Computed values

Within PBE, La2SSe2 in P-6m2 (+2.4% biaxial strain in the (10-10) plane, other dimensions held) is found to have an elastic strain energy of 11.97 meV/atom and a mean in-plane normal stress in the tension-positive convention of 2.216 GPa.

A nanosheet of GeBi2Te4 (+1.6% biaxial strain in its plane) was studied in PBEsol, where its elastic strain energy equals 3.732 meV/atom and its mean in-plane 2D stress (positive = tensile) equals 1.606 N/m.

ordered Hf0.25Zr0.75O2 in Amm2 (-1% biaxial strain in the (001) plane) was studied in PBEsol, where its elastic strain energy equals 4.130 meV/atom and its mean in-plane normal stress in the tension-positive convention equals -5.829 GPa.

TaNbO5 in P2/m (+2.25% biaxial strain in the (001) plane, other dimensions held) was studied in PBE, where its elastic strain energy equals 2.259 meV/atom and its mean in-plane normal stress in the tension-positive convention equals 1.127 GPa.

ordered Ga0.75Al0.25N in P3m1 (-1% uniaxial strain along [0001]) was studied in PET-OMat-S (machine-learned potential), where its elastic strain energy equals 1.283 meV/atom and its σ (uniaxial, tension positive) equals -3.487 GPa.

Within PBE+D3(BJ), Hf2TiS3Se3 in P3m1 (+1.2% biaxial strain in the (0001) plane) is found to have an elastic strain energy of 2.784 meV/atom and a mean in-plane normal stress in the tension-positive convention of 1.788 GPa.

Within SevenNet-l3i5+D3(BJ) (machine-learned potential), GaAlN2 in Cm (-2% biaxial strain in the (001) plane) is found to have an elastic strain energy of 9.758 meV/atom and a mean in-plane normal stress in the tension-positive convention of -7.370 GPa.

Within LDA, ordered Sc0.75Al0.25N in R-3m (-1.5% uniaxial strain along [11-20]) is found to have an elastic strain energy of 2.946 meV/atom and a σ (uniaxial, tension positive) of -6.263 GPa.

NaLaTi2O6 in I-42m (-2.25% uniaxial strain along [001]) was studied in PBE, where its elastic strain energy equals 5.138 meV/atom and its σ (uniaxial, tension positive) equals -6.437 GPa.

ordered SrZr0.5Ti0.5O3 in Fm-3m (+3% uniaxial strain along [111], other dimensions held) was studied in PET-OMat-S (machine-learned potential), where its elastic strain energy equals 9.454 meV/atom and its σ (uniaxial, tension positive) equals 7.322 GPa.

Mg4PbSiO8 in F-43m (+3% biaxial strain in the (111) plane) was studied in MACE-MPA-0 (machine-learned potential), where its elastic strain energy equals 16.86 meV/atom and its mean in-plane normal stress in the tension-positive convention equals 7.711 GPa.

Within PBE+D3(BJ), Mo3SnS4Se4 in Pmm2 (-1.5% biaxial strain in the (010) plane) (remark: doubtful) is found to have an elastic strain energy of 4.997 meV/atom.

Hf3SiO8 in Immm (+1.6% uniaxial strain along [010]) was studied in SevenNet-0 (machine-learned potential), where its elastic strain energy equals 3.415 meV/atom and its σ (uniaxial, tension positive) equals 5.868 GPa.

Within LDA, ordered Sn0.25Ge0.75Te in C2/m (-1.2% uniaxial strain along [100]) is found to have an elastic strain energy of 0.847 meV/atom and a σ (uniaxial, tension positive) of -0.778 GPa.

PtNi3Si4 in Pm (-1.5% biaxial strain in the (001) plane, other dimensions held) was studied in PET-OMat-S (machine-learned potential), where its elastic strain energy equals 7.527 meV/atom and its mean in-plane normal stress in the tension-positive convention equals -6.419 GPa.

Within MACE-MPA-0 (machine-learned potential), Ni3TeO6 in R3 (-2% biaxial strain in the (0001) plane) is found to have an elastic strain energy of 9.522 meV/atom and a mean in-plane normal stress in the tension-positive convention of -7.262 GPa.

Zr2TaNb2N5 in Imm2 (+2% uniaxial strain along [100]) was studied in PBE (remark: doubtful), where its elastic strain energy equals 4.150 meV/atom.

HfSiO4 in I-4m2 (+0.75% biaxial strain in the (001) plane) was studied in LDA, where its elastic strain energy equals 1.163 meV/atom and its mean in-plane normal stress in the tension-positive convention equals 2.514 GPa.

Na2Cu4S3 in C2/m (+2.4% biaxial strain in the (010) plane) was studied in SevenNet-0 (machine-learned potential), where its elastic strain energy equals 4.087 meV/atom and its mean in-plane normal stress in the tension-positive convention equals 1.624 GPa.

Within PBEsol, rock-salt LaP (+3% biaxial strain in the (001) plane, other dimensions held) is found to have an elastic strain energy of 27.41 meV/atom and a mean in-plane normal stress in the tension-positive convention of 5.153 GPa.

H in Cmmm (+1.5% shear strain between [010] and [100]) was studied in PET-OMAD-S+D3(BJ) (machine-learned potential) (remark: doubtful: it relaxed to a cell whose proportions differ from the given one's by over 8%), where its elastic strain energy equals 0.001 meV/atom and its shear component of the stress tensor equals 0.011 GPa.

ordered Si1.5Ge0.5C in Imm2 (-1% biaxial strain in the (001) plane) was studied in PET-OMat-S (machine-learned potential), where its elastic strain energy equals 2.232 meV/atom and its mean in-plane normal stress in the tension-positive convention equals -2.651 GPa.

HfZrTiN3 in P3m1 (+0.75% biaxial strain in the (0001) plane) was studied in SevenNet-0 (machine-learned potential), where its elastic strain energy equals 1.272 meV/atom and its mean in-plane normal stress in the tension-positive convention equals 2.408 GPa.

Ca2In in Pnma (+2% biaxial strain in the (001) plane, other dimensions held) was studied in PET-OMAD-S (machine-learned potential), where its elastic strain energy equals 5.118 meV/atom and its mean in-plane normal stress in the tension-positive convention equals 1.272 GPa.